MnTl2O4 (space group Fd-3m); DFT (r2SCAN); largest atomic spin magnetic moment 4.450 μ_B